Calculations on a (100)-oriented tetragonal intermetallic Np2Pt2In surface (#127) (11.4 Å film) with r2SCAN+SOC (remark: doubtful: it includes the strain energy of another functional's geometry) yield a surface energy of 1.37 J/m2.